At the r²SCAN+rVV10 level, a ferroelectric o-phase (Pca21) ZrO2 (001) layer between two grounded Mo (110) contacts (8 cation planes thick, bcc Mo strained to fit the film, abrupt single-domain model, polarization counted from cubic fluorite, with 1/2 N added for each outermost cation at its top interface) (remark: not checked against measurements) shows a difference between the polarities in the two interfaces' mean electron barrier (polarized up minus down) of -0.38 eV, an energy difference between the polarities (polarized up minus down) of 0.04 J/m² and a voltage on the top electrode that makes both polarities equally stable (to first order) of -0.04 V.
At the TASK on r²SCAN+rVV10 geometries level, a ferroelectric o-phase (Pca21) Hf0.5Zr0.5O2 (001) layer between two grounded W (110) contacts (8 cation planes thick, ordered alloy, bcc W strained to fit the film, abrupt single-domain model, polarization counted from cubic fluorite, with Zr in place of all the outermost cations at its top interface) (remark: not checked against measurements) shows a difference between the polarities in the two interfaces' mean electron barrier (polarized up minus down) of 0.02 eV.
At the RPBE on r²SCAN+rVV10 geometries level, a short-circuited Pt(111)/wurtzite AlN(0001)/Pt(111) capacitor (8 cation planes thick, fcc Pt strained to fit the film, abrupt single-domain model, with 1/3 N removed and 1/3 O added for each outermost cation at its top interface) (remark: not checked against measurements; an electrode reconstructed) shows a difference between the polarities in the two interfaces' mean electron barrier (polarized up minus down) of -0.33 eV and an energy difference between the polarities (polarized up minus down) of 0.36 J/m².
At the RPBE on r²SCAN+rVV10 geometries level, a ferroelectric o-phase (Pca21) HfO2 (111) layer between two grounded Ru (0001) contacts (6 cation planes thick, hcp Ru strained to fit the film, abrupt single-domain model, polarization counted from cubic fluorite, with 1/2 O removed and 1/2 F added for each outermost cation at its top interface) (remark: not checked against measurements) shows a difference between the polarities in the two interfaces' mean electron barrier (polarized up minus down) of 0.04 eV and an energy difference between the polarities (polarized up minus down) of -0.02 J/m².